{"formula": "MgBeBN", "sg": "P63/mmc", "xc": "r2SCAN", "volume [Å³/atom]": 8.3}
{"formula": "Ge3SiTe6", "sg": "P1", "xc": "r²SCAN+rVV10", "volume [Å³/atom]": 33.9}
{"formula": "Cs4HgCdSn2", "sg": "P42/m, #84", "xc": "r²SCAN+rVV10", "volume [Å³/atom]": 46.2}
{"formula": "WTe2", "sg": "Pnma, #62", "xc": "r²SCAN+rVV10", "volume [Å³/atom]": 26.4}
{"formula": "Re8OsPt", "sg": "P21/m", "xc": "r2SCAN", "volume [Å³/atom]": 14.6}
{"formula": "LiMnIr6", "sg": "Pmmm, #47", "xc": "r2SCAN", "volume [Å³/atom]": 13.7}
{"formula": "Cu5MgO8", "sg": "I-4m2", "xc": "r²SCAN+U", "volume [Å³/atom]": 10.1}
{"formula": "Nb4C2NCl2", "sg": "P-3m1, #164", "xc": "vdW-DF3-opt2", "volume [Å³/atom]": 13.8}